At the PBEsol level, monoclinic thallium cadmium mercury sulfide (Tl4CdHgS4) (space group P2/m) shows a mh* (harmonic average over directions) of 1.006 m_e, a Hill-averaged shear modulus GH of 8.07 GPa, a modulus of elasticity (Hill average) of 21.29 GPa, an optical transition energy (median) of 3.311 eV and a Poisson's ratio from the Hill-averaged bulk and shear moduli of 0.319.

At the r2SCAN+D3(BJ) level, C12H16CdN2S8 (space group C2/m) (-1.6% biaxial strain in the (010) plane) (remark: doubtful) shows a mh* (harmonic average over directions) of 2.938 m_e.

According to LAK, YTaNi2Sn2 (space group R3m) has a mh* (harmonic average over directions) of 0.672 m_e.

According to r2SCAN+rVV10, C3H3BrN2O3 (space group P21/m) (-1% biaxial strain in the (001) plane) (remark: doubtful) has a mh* (harmonic average over directions) of 2.619 m_e.